compound & space group & method & bulk modulus B [GPa] \\
\hline
lead mercury sulfide (Pb3Hg2S5) & C2/m, #12 & SevenNet-l3i5 (machine-learned potential) & 42 \\
LiNbIrIn intermetallic & F-43m, #216 & DFT (r2SCAN) & 167 \\